Simulation summary

Task: estimate the DD-RSH-CAM result for substitutional Gd on the Be site (Gd_Be) in α-beryllium oxide (remark: the carriers may be the host's own; this method missed its lab check).
Answer: highest stable charge 1 e

Task: estimate the DD-RSH-CAM result for Mn at an interstitial site (Mnᵢ) in tetragonal lead titanate (P4mm, No. 99) (remark: a lower state may be missing; a charge may not be stable; a further charge may be stable; this method missed its lab check).
Answer: highest stable charge 7 e

Task: estimate the r²SCAN with HSE06 band edges result for substitutional Pb on the Li site (Pb_Li) in rhombohedral lithium niobate (R3c, No. 161) (remark: a further charge may be stable).
Answer: highest stable charge 3 e and lowest stable charge 1 e

Task: estimate the HSE06 result for substitutional Si on the Zn site (Si_Zn) in ordered Mg₀.₂₅Zn₀.₇₅Se (P4̄3m, No. 215) (an ordered alloy) (remark: a further charge may be stable).
Answer: highest stable charge 2 e and lowest stable charge 0.00 e

Q: What does HSE06 give for Be on Sb's site in stibnite Sb2S3 (Pnma) (on the 4c site with 6 S neighbours at a mean 2.84 Å) (remark: not checked against measurements)?
A: The highest stable charge is 1 e and the lowest stable charge is -1 e.

Q: What does DD-RSH-CAM give for Er on Ce's site in ceria (CeO2) (Fm-3m) (remark: this method missed its lab check)?
A: The highest stable charge is 3 e and the lowest stable charge is -1 e.

Q: What does HSE06 give for substitutional Nb on the Ga site (Nb_Ga) in ordered Ga₀.₁₂₅Al₀.₈₇₅N (Cm, No. 8) (an ordered alloy)?
A: The highest stable charge is 2 e and the lowest stable charge is -1 e.

Q: What does DD-RSH-CAM give for B at an interstitial site (Bᵢ) in rhombohedral bismuth selenide (R3̄m, No. 166) (remark: a lower state may be missing; a further charge may be stable; this method missed its lab check)?
A: The highest stable charge is 3 e and the lowest stable charge is 0.00 e.

Task: estimate the r²SCAN with HSE06 band edges result for substitutional F on the P site (F_P) in ordered In₀.₅Al₀.₅P (P4̄m2, No. 115).
Answer: highest stable charge 2 e

Q: What does DD-RSH-CAM give for substitutional Fe on the Zn site (Fe_Zn) in ordered Mg₀.₁₂₅Zn₀.₈₇₅Se (F4̄3m, No. 216) (an ordered alloy, on the 24g site with 4 Se neighbours at a mean 2.46 Å) (remark: this method missed its lab check)?
A: The highest stable charge is 1 e and the lowest stable charge is 0.00 e.

Task: estimate the HSE06 result for substitutional Pd on the As site (Pd_As) in monoclinic arsenic triselenide (P2₁/c, No. 14) (on the 4e site with 3 Se neighbours at a mean 2.42 Å) (remark: a further charge may be stable).
Answer: highest stable charge 1 e

Q: What does r²SCAN with HSE06 band edges give for substitutional S on the O site (S_O) in ordered Hf₀.₅Zr₀.₅O₂ (P2₁, No. 4) (an ordered alloy, on the 2a site with 2 Zr + 1 Hf + 1 O neighbours at a mean 2.21 Å) (remark: a further charge may be stable)?
A: The highest stable charge is 6 e.

Task: estimate the DD-RSH-CAM result for interstitial As in Mg3CdTe4 (P-43m) (an ordered alloy) (remark: a lower state may be missing; the guest may have taken a host atom's site; a further charge may be stable; this method missed its lab check).
Answer: highest stable charge 3 e

Task: estimate the HSE06 result for Al at an interstitial site (Alᵢ) in galena (lead sulfide) (remark: a further charge may be stable; a lower state may be missing; this method missed its lab check).
Answer: highest stable charge 3 e and lowest stable charge 0.00 e

Task: estimate the r²SCAN+rVV10 with HSE06 band edges result for substitutional Br on the Sb site (Br_Sb) in ordered Ga₀.₅Al₀.₅Sb (P4̄m2, No. 115) (an ordered alloy) (remark: a further charge may be stable).
Answer: highest stable charge 2 e and lowest stable charge 0.00 e

Q: What does DD-RSH-CAM give for substitutional Mo on the Ba site (Mo_Ba) in tetragonal barium titanate (remark: the perfect host is probably unstable at 0 K; a further charge may be stable)?
A: The highest stable charge is 4 e and the lowest stable charge is 0.00 e.

Task: estimate the HSE06 result for Pd at an interstitial site (Pdᵢ) in ordered In₀.₇₅Al₀.₂₅As (P4̄3m, No. 215) (an ordered alloy) (remark: a lower state may be missing; this method missed its lab check).
Answer: highest stable charge 1 e and lowest stable charge 0.00 e

Q: What does r²SCAN with HSE06 band edges give for interstitial H in Zn4SeS3 (P-43m) (an ordered alloy) (remark: a lower state may be missing)?
A: The highest stable charge is 1 e and the lowest stable charge is -1 e.

Task: estimate the HSE06 result for Bi on Si's site in HfSiO4 (I41/amd) (remark: a further charge may be stable; this method missed its lab check).
Answer: highest stable charge 1 e

Q: What does r²SCAN with HSE06 band edges give for interstitial Na in MgZnO2 (Pmc21) (an ordered alloy) (remark: a lower state may be missing)?
A: The highest stable charge is 1 e and the lowest stable charge is 0.00 e.

Q: What does DD-RSH-CAM give for substitutional Sr on the Sb site (Sr_Sb) in alpha-antimony telluride (remark: this method missed its lab check)?
A: The highest stable charge is 0.00 e and the lowest stable charge is -1 e.

Q: What does DD-RSH-CAM give for substitutional vanadium on the Mo site in rhombohedral molybdenum disulfide (remark: this method missed its lab check)?
A: The highest stable charge is 0.00 e and the lowest stable charge is -1 e.

Task: estimate the DD-RSH-CAM result for substitutional Zn on the Al site (Zn_Al) in ordered Ga₀.₈₇₅Al₀.₁₂₅As (F4̄3m, No. 216) (an ordered alloy) (remark: this method missed its lab check).
Answer: highest stable charge 0.00 e and lowest stable charge -1 e

Q: What does HSE06 give for Mg on Ga's site in Ga3AlP4 (P-43m) (an ordered alloy) (remark: not checked against measurements)?
A: The highest stable charge is 0.00 e and the lowest stable charge is -1 e.